Q: What does r²SCAN give for Y2SeS in R3m?
A: The C_abs/V of a small sphere in water (400–700 nm) is 34 μm²/μm³ and the C_abs/V of a small sphere in water (700–1350 nm) is 5.8 μm²/μm³.